Computed values

Task: estimate the r2SCAN+rVV10 result for the band of the Si-O stretch of OH bonded to Si (mixed with the motion of the slab's own bonds; one mode per cell) at the reacting site after the step O-H* + O-SiCl3* → (O)2SiCl2* + HCl (earlier: SiCl4 binds at O-H and loses Cl as HCl) on amorphous SiO$_{2}$ surface carrying 4.1 × 10¹⁴ OH/cm² (computational cell 1.5 nm² in area) (remark: such values missed their lab check in r2SCAN+rVV10; one small patch, and a learned potential made the glass; the product may have lower forms).
Answer: harmonic wavenumber 1025 cm-1 and harmonic wavenumber with D in place of H 997 cm-1